Simulation summary

PdAuBe (No. 123) (element: Pd) was studied in r2SCAN, initial state alone, where its average Pd 3d5/2 binding energy in the initial-state approximation equals 336.03 eV and its range of initial-state Pd 3d5/2 binding energies across sites equals 1.71 eV.